With r²SCAN+rVV10, we obtain for a neutral Cu interstitial in CsFeMo2O8 (P-3) (36-atom cell, from the pure elements) (remark: not the ground state) a ΔE$_f$ of 1.0 eV. With optPBE-vdW, we obtain for filled skutterudite Ru$_4$BaSb$_{12}$ a near-Fermi-level density of states (DOS, window half-width ≈ 0.4 eV) of 0.629 states/eV per atom. With PET-OMat-S (machine-learned potential), we obtain for a Hf-for-Sc substitution ($\mathrm{Hf_{Sc}}$) in CoSc$_2$Mg (P4/mmm) (1-in-16 replacement) a ΔE$_{sub}$ of 0.4 eV. With r²SCAN+D3(BJ)-ATM+SOC, we obtain for the (11$\bar{2}$0) surface of RuV$_2$ (P$\bar{3}$m1) (film thickness 8.4 Å) a work function Φ of 4.7 eV.